DFT results

Sc₃FeAl₃Ge₂ (P-62m, hexagonal)
functional: r²SCAN
enthalpy of formation: -0.7 eV/atom

HfZr₂C₂ (Fddd, orthorhombic)
functional: r²SCAN
volumetric mass density: 8.27 g/cm³
signed distance to the hull of all other phases (positive above): 3 meV atom⁻¹
E_coh: 7.49 eV/atom
DOS(EF): 0.29 per eV per atom

BaCu₆As₄ (I4/mmm, tetragonal)
functional: r²SCAN
line resistivity at 8 nm linewidth and 300 K (square cross-section, r2SCAN with any spin-orbit coupling correction): 34.6 uOhm cm
Drude relaxation time at room temperature (r2SCAN, with any spin-orbit correction): 7.7 fs
r2SCAN Ziman electron-phonon resistivity at 77 K, SOC-corrected where applicable: 6.62 uOhm cm
r²SCAN intraband plasma frequency with spin-orbit coupling correction, if any: 4.37 eV
r2SCAN phonon-limited temperature coefficient of resistivity α at room temperature with any correction for spin-orbit coupling: 0.348 % per K
resistivity anisotropy ρ_max/ρ_min: 3.48

Cd₃Te₂S (P3m1, trigonal)
functional: HSE06+D3
calculated smallest direct gap: 1.05 eV
bandgap calculated with spin–orbit coupling (SOC): 0.75 eV
volumetric mass density: 5.70 g/cm³
signed distance to the hull of all other phases (positive above): 45 meV atom⁻¹